Simulation summary

We ran r2SCAN on HSE06 geometries on Cl on O's site next to a vacancy of O in monoclinic ZrO2 [P21/c] (charge 0, spin 1/2, on the O site with 3 Zr at a mean 2.09 Å and the O site with 3 Zr at a mean 2.09 Å, about C1 symmetry, nucleus: Zr with 7 O at 2.07 to 2.27 Å, 3.09 Å from the atom with the most spin) (remark: hardly checked against measurements for such a metal; much of the isotropic part may be the PAW potential's error; the isotropic part is numerically unsure by about 3 MHz; the orbital term is left out, and may be large; the isotropic part lacks core polarization; in a test radical the isotropic part was over 25% off the all-electron value) and found that its ⁹¹Zr Fermi contact term A_iso is 25.9 MHz.